Within PBEsol, SrLaAl₂Si₂ (#164) is found to have a lowest Γ-point phonon frequency excluding acoustic modes (imaginary reported as negative) of 78.34 cm^-1, an ab-plane electron-phonon resistivity at room temperature of 43.98 μΩ·cm, a phonon-limited electrical resistivity ρc at room temperature of 83.32 μΩ·cm, an e-ph coupling constant of 0.518 and a mean free path of electrons at room temperature of 4.788 nm.